According to DFT (r2SCAN), a regular C-C bond near the interface of SiO2 on the polar faces of 4H-SiC (model 4) (1.1 Å into the 4H-SiC from interface 1, the Si face, (0001), of 4H-SiC against SiO2, total charge 0, reaction: C-C + HCl → C-Cl + H-C) (remark: one path at one site in one model; the end is hardly a minimum; only H's modes are counted, with one too many at the saddle; not checked against measurements) has a ZPE correction to E_a,fwd with ordinary hydrogen (protium) of 0.115 eV, a zero-point energy correction to the forward activation energy, with deuterium of 0.081 eV, a ΔZPE‡_rev (H) of -0.012 eV, a ΔZPE‡_rev (D) of -0.008 eV, a change in reaction energy due to zero-point energy, for hydrogen of 0.127 eV and a ZPE correction to the reaction energy (D) of 0.090 eV.